zirconium pyrophosphate (Pnnm), (001)-oriented surface, 10.9-Å-thick slab | DFT-PBEsol | calculated minimum direct energy gap: 2.922 eV
zinc metasilicate (R3m), (11-20)-oriented surface, 6.3-Å-thick slab | DFT-r2SCAN | calculated minimum direct energy gap: 3.484 eV
AuCsTe2Se (C2/c) | DFT-HSE06 | calculated minimum direct energy gap: 1.431 eV
ZrRb2Br6, (111) slab, ~12 Å thick, indexed on the ordered crystal's axes | PBEsol+SOC | calculated minimum direct energy gap: 2.674 eV
AuYO (P4/nmm), (100)-oriented surface, 3.8-Å-thick slab | r²SCAN+rVV10 | calculated minimum direct energy gap: 2.618 eV
BaCdOS (P63mc), (11-20) surface, 4.2 Å film | HISS | calculated minimum direct energy gap: 3.862 eV
Ir2TaYSb2 (Pmn2_1), (100)-oriented surface, 11.2-Å-thick slab | DFT (LDA) (remark: doubtful: the gap is so narrow that the bands may be crossed or inverted) | calculated minimum direct energy gap: 0.085 eV
zinc selenide (Pmmn), (100)-oriented surface, 4.0-Å-thick slab | DFT-HSE06 | calculated minimum direct energy gap: 3.501 eV [measured: bulk ZnSe (zincblende, F-43m): band gap 2.7 eV (298 K)]
Rb2PdF3Br (Amm2), (110) surface, 9.0 Å film | vdW-DF3-opt1 (remark: doubtful: the cells may differ in a second way, such as a distortion that only some of them made, so their differences needn't come from the stated change) | calculated minimum direct energy gap: 1.219 eV
InSeO3F (P2_1/m) | DFT-HSE06 | calculated minimum direct energy gap: 5.273 eV
InAl3P2As2 (R3m) | DFT-HSE06 | calculated minimum direct energy gap: 2.467 eV
Mg2Pb3S3Se2 (R-3m) | AM05 | calculated minimum direct energy gap: 0.918 eV
HfWS4 (P21), (100) surface, 11.3 Å film | HSE03 (remark: doubtful: the gap is so narrow that the bands may be crossed or inverted) | calculated minimum direct energy gap: 0.215 eV
Pd2Se3 (Cmcm), nanosheet, 1 layer thick | GW (G0W0 from r²SCAN) | calculated minimum direct energy gap: 1.595 eV
HgK2Cl4 (C2/m), (010)-oriented surface, 8.3-Å-thick slab | DFT-PBEsol | calculated minimum direct energy gap: 3.096 eV
MgCdS2, (010) film, about 13 Å thick, with Sn for the outermost Mg | DFT-HSE06 | calculated minimum direct energy gap: 2.257 eV